DFT results

| crystal | symmetry | system | method | net magnetic moment [μB/atom] |
|---|---|---|---|---|
| PrAlH6 | R-3m, #166 | (11-20) face, thickness t = 9.4 Å | PBEsol | 0.2 |
| IrRhNi2Al4 | - | (11-20) film, about 8 Å thick ({110} on the underlying cubic axes), with Co for the outermost Al | PBEsol | 0.5 |